First-principles data

When the reaction Mo(NtBu)2(NMe2)2 → C12H29MoN4* + H* (by C-H scission; Mo(NtBu)2(NMe2)2 = bis(tert-butylimido)bis(dimethylamido)molybdenum) on model Ru native oxide: disordered RuO2 overlayer on Ru(0001), 3.8 OH per nm² (1.57 nm² supercell) is calculated with RPBE//r2SCAN+rVV10 (remark: not checked against measurements; its electronic state is in doubt; one patch of a glass that a learned potential made), the annealed-surface reaction energy, separated reactants to adsorbed products is 1.15 eV.
When the reaction Ru(tmm)(CO)3 → Ru(tmm)(CO)2* + CO* (Ru(tmm)(CO)3 = tricarbonyl(trimethylenemethane)ruthenium) at a full inhibitor layer of phenylphosphonic acid (bound by PhPO3H2 → PC6H6O3* + ½ H2; 1.9 per nm²) on bare (0001) face of ruthenium (1.57 nm² supercell) is calculated with optB88-vdW//r2SCAN+rVV10 (remark: not checked against measurements; the inhibitors move aside, over an unknown barrier), the reaction energy before product desorption, relative to the separated reactants is -0.83 eV.
We ran r2SCAN+rVV10 on the reaction C2H5S* → C2H5* + S* at a full inhibitor layer of diethyl disulfide (bound by Et2S2 → 2 C2H5S*; 2.6 per nm²) on bare (110) face of molybdenum (1.54 nm² supercell) (remark: this method missed its lab check on layers' densities and losses; the products may lie far above their lowest places) and found that its reaction energy to the adsorbed products is -0.72 eV.
When the reaction 2 CH3SO3* → C2H6SO3* + SO3* at a full inhibitor layer of methanesulfonic acid (bound by MeSO3H → CH3SO3* + ½ H2; 5.6 per nm²) on clean (100)-oriented TiN surface (1.78 nm² supercell) is calculated with r2SCAN+rVV10 (remark: this method missed its lab check on layers' densities and losses; other bonds change too; the products may lie far above their lowest places), the reaction energy to the adsorbed products is 2.35 eV.
We ran r2SCAN+rVV10 on the reaction Mo(PhEt)2 → Mo(PhEt)* + PhEt (Mo(PhEt)2 = bis(ethylbenzene)molybdenum) on bare noncrystalline HfO2 (1.19 nm² supercell) (remark: not checked against measurements; one patch of a glass that a learned potential made) and found that its ΔE, separated reactants → separated products is -0.82 eV.
When the reaction Mo(CO)6 → Mo(CO)5* + CO* (and then CO leaves to the gas) on Cu(100) bearing 0.5 ML of fourfold-hollow Cl in a centred (2×2) arrangement (1.01 nm² supercell) is calculated with RPBE//r2SCAN+rVV10 (remark: not checked against measurements), the reaction energy before product desorption, relative to the separated reactants is 1.67 eV, the ΔE, separated reactants → separated products is 1.55 eV and the desorption energy of the gaseous by-product is -0.12 eV.
When the reaction MoOCl3* + H2 → MoHOCl2* + HCl on amorphous TiO2 with 4.1 OH per square nanometre, following O-H* + MoOCl4 → O-MoOCl3* + HCl (1.46 nm² supercell) is calculated with ωB97M-V//r2SCAN+rVV10 (remark: not checked against measurements; one patch of a glass that a learned potential made), the reaction energy before product desorption, relative to the separated reactants is 0.43 eV, the ΔE, separated reactants → separated products is 0.81 eV and the desorption energy of the gaseous by-product is 0.37 eV.
We ran r2SCAN+rVV10 on the reaction F* + Hf(MeCp)2Me(OMe) → Me* + Hf(MeCp)2F(OMe) (Hf(MeCp)2Me(OMe) = methoxo(methyl)bis(methylcyclopentadienyl)hafnium) on Al2O3 (amorphous, 7.2 surface F per nm²) (2.22 nm² supercell) (remark: not checked against measurements; one patch of a glass that a learned potential made; other bonds change too; the slab has a lower form) and found that its ΔE, separated reactants → separated products is -0.01 eV and its desorption energy of the gaseous by-product is 1.22 eV.
When the reaction C3H4F3S* → C3H4F3* + S* at a full inhibitor layer of CF3C2H4SH (bound by CF3C2H4SH → C3H4SF3* + ½ H2; 6.1 per nm²) on bare (110) face of tungsten (1.48 nm² supercell) is calculated with rev-vdW-DF2//r2SCAN+rVV10 (remark: r2SCAN+rVV10 missed its lab check on layers' densities and losses; the products may lie far above their lowest places), the reaction energy to the adsorbed products is -0.43 eV.
When the reaction [C2H3O2]* + Ru(tmm)(CO)3 → [C2H3O2]Ru(tmm)(CO)2* + CO (Ru(tmm)(CO)3 = tricarbonyl(trimethylenemethane)ruthenium) at a full inhibitor layer of acetic acid (bound by AcOH → C2H3O2* + ½ H2; 7.2 per nm²), less one molecule per cell, on bare Pt(111) (1.67 nm² cell) is calculated with optB88-vdW//r2SCAN+rVV10 (remark: not checked against measurements), the reaction energy before product desorption, relative to the separated reactants is -0.93 eV and the ΔE, separated reactants → separated products is 0.85 eV.
We ran HSE06-D3(BJ)//r2SCAN+rVV10 on the reaction O-H* + Hf(NMe2)4 → O-Hf(NMe2)3* + HNMe2 (Hf(NMe2)4 = tetrakis(dimethylamido)hafnium) at a full inhibitor layer of (dimethylamino)trimethylsilane (bound by SiMe3(NMe2) + H* → SiC3H9* + C2H7N; 2.8 per nm²) on wurtzite-type CoO(0001) surface with a bridging OH coverage of 5.7 nm⁻² (model of the native oxide of Co) (1.40 nm² supercell) (remark: not checked against measurements; a product has no bond to the surface, and might desorb; a surface atom is drawn up, over an unknown barrier) and found that its ΔE, separated reactants → separated products is 1.67 eV.
We ran rev-vdW-DF2//r2SCAN+rVV10 on the reaction MoCl5 → MoCl4* + Cl* (opening one of the surface's Si-O bonds) on α-cristobalite SiO2(101) with 4.9 Cl per nm² (1.63 nm² cell) (remark: not checked against measurements) and found that its reaction energy before product desorption, relative to the separated reactants is 1.56 eV.
We ran rev-vdW-DF2//r2SCAN+rVV10 on the reaction C5H5N* + H2O → C5H5NO + 2 H* at a full inhibitor layer of pyridine (bound by pyridine → C5H4N* + H*; 2.0 per nm²) on amorphous MoO3 with an OH density of 4.1 nm⁻², as a model of native Mo oxide (1.46 nm² supercell) (remark: r2SCAN+rVV10 missed its lab check on layers' densities and losses; its electronic state is in doubt; one patch of a glass that a learned potential made) and found that its ΔE, separated reactants → separated products is 0.74 eV.
When the reaction MoO2Cl2 → MoO2Cl* + Cl* at a full inhibitor layer of aniline (bound by aniline + OH* → C6H6N* + H2O; 4.9 per nm²) on wurtzite ZnO(0001) surface hydroxylated with 5.6 OH/nm² at bridging sites (1.44 nm² supercell) is calculated with HSE06-D3(BJ)//r2SCAN+rVV10 (remark: not checked against measurements; a surface atom is drawn up, over an unknown barrier; the polar slab has an unscreened field), the reaction energy before product desorption, relative to the separated reactants is 0.31 eV.
We ran r2SCAN+rVV10 on the reaction Ge-H* + MoOCl4 → Ge-Cl* + MoHOCl3 on Si0.5Ge0.5(100)-(2×1) with the dangling bond of each dimer atom saturated by one H (1.22 nm² supercell) (remark: not checked against measurements; one random arrangement of the alloy) and found that its reaction energy before product desorption, relative to the separated reactants is -0.46 eV, its ΔE, separated reactants → separated products is -0.06 eV and its desorption energy of the gaseous by-product is 0.40 eV.
We ran optB88-vdW//r2SCAN+rVV10 on the reaction MoCl5 → MoCl5* (between the inhibitors) at a full inhibitor layer of butylphosphonic acid (bound by BuPO3H2 → PC4H10O3* + ½ H2; 5.4 per nm²), less one molecule per cell, on bare (0001) face of cobalt (1.47 nm² supercell) (remark: not checked against measurements; the inhibitors move aside, over an unknown barrier) and found that its reaction energy before product desorption, relative to the separated reactants is -1.12 eV.
When the reaction N-H* + Ru(EtCp)2 → N-Ru(EtCp)* + EtCpH (Ru(EtCp)2 = bis(ethylcyclopentadienyl)ruthenium) on (0001)-oriented β-Si3N4 surface exposing 6.0 Si-H sites/nm² and 6.0 NH sites/nm² (1.50 nm² supercell) is calculated with rev-vdW-DF2//r2SCAN+rVV10 (remark: not checked against measurements; other bonds change too), the ΔE, separated reactants → separated products is 1.42 eV.
We ran HSE06-D3(BJ)//r2SCAN+rVV10 on the reaction Si-H* + Ru(dmbd)(CO)3 → Si-Ru(CO)3(dmbd·H)* (Ru(dmbd)(CO)3 = tricarbonyl(2,3-dimethylbutadiene)ruthenium) on Si(100)-(2×1), with one NH2 and one H on each dimer, and every NH2 on the same side of the row (1.18 nm² cell) (remark: not checked against measurements) and found that its reaction energy before product desorption, relative to the separated reactants is -0.33 eV.
We ran r2SCAN+rVV10 on the reaction MoCl5 → MoCl4* + Cl* on bare CoSi2(111), ending in a Si-Co-Si trilayer (1.10 nm² cell) (remark: not checked against measurements) and found that its reaction energy before product desorption, relative to the separated reactants is -3.56 eV.
When the reaction Ru(dmbd)(CO)3 → Ru(dmbd)(CO)2* + CO* (Ru(dmbd)(CO)3 = tricarbonyl(2,3-dimethylbutadiene)ruthenium) on NiSi(010) (bare, space group Pnma, shortest axis b) (1.13 nm² supercell) is calculated with rev-vdW-DF2//r2SCAN+rVV10 (remark: not checked against measurements; the slab has a lower form), the reaction energy before product desorption, relative to the separated reactants is -1.99 eV.
We ran HSE06-D3(BJ)//r2SCAN+rVV10 on the reaction Ru(tmm)(CO)3 → RuC7H6O3* (in which the surface's O-H bond parts; Ru(tmm)(CO)3 = tricarbonyl(trimethylenemethane)ruthenium) on hydroxylated hexagonal La2O3(0001) slab with a surface OH concentration of 10.0 nm⁻² (1.20 nm² supercell) (remark: not checked against measurements; the slab has a lower form; the surface has many forms, and lower ones may exist) and found that its reaction energy before product desorption, relative to the separated reactants is -1.41 eV.